ordered Sn₁.₅Ge₀.₅C (P3m1, no. 156) by PBE+D3(BJ) → density of electronic states g(E) within roughly 0.4 eV on either side of the Fermi level 0.232 states/eV per atom
CSi₃ (R3m, no. 160), V_Si⁰ defect (next to 3 C), 28-atom cell by PBEsol → density of electronic states g(E) within roughly 0.4 eV on either side of the Fermi level 0.175 states/eV per atom
FeCoPd (Imm2, no. 44), Pd_Co⁰ defect, 27-atom cell by r2SCAN → density of electronic states g(E) within roughly 0.4 eV on either side of the Fermi level 0.735 states/eV per atom, spin polarization near E_F -67.65 %, net magnetic moment of the simulation cell (spin only) 44.35 μ_B, max. atomic spin moment m_s 3.058 μ_B
NbMoS₄, two-dimensional (2D) nanosheet by GFN1-xTB (tight binding) → density of electronic states g(E) within roughly 0.4 eV on either side of the Fermi level 0.607 states/eV per atom
fluorite-type PtSn₂ by PBEsol → density of electronic states g(E) within roughly 0.4 eV on either side of the Fermi level 0.349 states/eV per atom
PdNi₃ (P4/mmm, no. 123), Ag_Pd defect, 12.5% Ag by PBE → density of electronic states g(E) within roughly 0.4 eV on either side of the Fermi level 1.519 states/eV per atom, net magnetic moment of the simulation cell (spin only) 17.54 μ_B, max. atomic spin moment m_s 0.734 μ_B
NiAs-type CrSb, (112̄0) face, 8.0 Å film by PBE → density of electronic states g(E) within roughly 0.4 eV on either side of the Fermi level 0.609 states/eV per atom, spin polarization near E_F 43.70 %, max. atomic spin moment m_s 3.236 μ_B
GaAl₅As₆ (C2/m, no. 12), Ga_Al⁰ defect (site 2 of 3), 36-atom cell by r2SCAN → density of electronic states g(E) within roughly 0.4 eV on either side of the Fermi level 0.241 states/eV per atom
ordered HgS₀.₅Te₀.₅ (R3m, no. 160), I_Te defect, 1 in 7 by PBEsol → density of electronic states g(E) within roughly 0.4 eV on either side of the Fermi level 0.099 states/eV per atom
Ga₂NAs (R3m, no. 160), S_As defect, 1 in 7 by r2SCAN → density of electronic states g(E) within roughly 0.4 eV on either side of the Fermi level 0.078 states/eV per atom
Ta2VN3 (P-6), Hf substituting for Ta (6-fold site), 8.33% Hf by PBEsol → density of electronic states g(E) within roughly 0.4 eV on either side of the Fermi level 0.184 states/eV per atom
AuCuSn₂ (P3̄m1, no. 164) by PBEsol (remark: doubtful: the average over energy may be far from the value at the Fermi level itself, and can even change the other way) → density of electronic states g(E) within roughly 0.4 eV on either side of the Fermi level 0.334 states/eV per atom
HfTiIr2Si4 (Pm) by r2SCAN+D3(BJ)-ATM → density of electronic states g(E) within roughly 0.4 eV on either side of the Fermi level 0.459 states/eV per atom
C54 TiGe2 (Fddd) by r2SCAN → density of electronic states g(E) within roughly 0.4 eV on either side of the Fermi level 0.350 states/eV per atom
BaPd₂As₂ (P4/mmm, no. 123), K_Ba defect, 25% K by LAK → density of electronic states g(E) within roughly 0.4 eV on either side of the Fermi level 0.444 states/eV per atom
VCo₄Ni₃Si₄ (Pm, no. 6) by r2SCAN → density of electronic states g(E) within roughly 0.4 eV on either side of the Fermi level 0.778 states/eV per atom
Hf2InC MAX phase (P63/mmc), Hg substituting for In, 1 in 8 by rev-vdW-DF2 → density of electronic states g(E) within roughly 0.4 eV on either side of the Fermi level 0.297 states/eV per atom
Zr2Rh (I4/mcm), Au substituting for Rh, 1 in 8 by AM05 → density of electronic states g(E) within roughly 0.4 eV on either side of the Fermi level 1.258 states/eV per atom
ordered Hf₀.₂₅Ti₀.₇₅N (Cmmm, no. 65) by PBE → density of electronic states g(E) within roughly 0.4 eV on either side of the Fermi level 0.417 states/eV per atom
NbMo₂SnS₈ (P6̄m2, no. 187), S_Mo⁰ defect, 36-atom cell by PBE → density of electronic states g(E) within roughly 0.4 eV on either side of the Fermi level 0.338 states/eV per atom
SnSTe, two-dimensional (2D) nanosheet by PBEsol → density of electronic states g(E) within roughly 0.4 eV on either side of the Fermi level 0.367 states/eV per atom
PdPtGe (P1, no. 1), In_Ge defect (site 1 of 3), 1 in 9 by r2SCAN → density of electronic states g(E) within roughly 0.4 eV on either side of the Fermi level 0.251 states/eV per atom
IrPt (P4/mmm, no. 123) by PW91 → density of electronic states g(E) within roughly 0.4 eV on either side of the Fermi level 1.374 states/eV per atom, ħω_p (directional average) 8.312 eV, ω_p (basal plane) 8.123 eV, Drude plasma frequency for light polarized along c 8.676 eV, direction-averaged ρλ 4.066 10⁻¹⁶ Ω m², ρ_0λ within the basal plane 4.306 10⁻¹⁶ Ω m²
LiAgAu₂ (F222, no. 22) by LDA → density of electronic states g(E) within roughly 0.4 eV on either side of the Fermi level 0.249 states/eV per atom, energy of mixing ΔE_mix (reference states: LiAg₃ and LiAu₃, both in space group I4/mmm) -28.31 meV per atom